{"compound": "cubic BN", "method": "PBEsol", "remark": "doubtful: it includes the strain energy of another functional's geometry", "formation energy from the elements [eV atom⁻¹]": -1.36, "lab value": "formation enthalpy -266.8 kJ/mol (cubic (c-BN), 298 K, fluorine combustion calorimetry)"}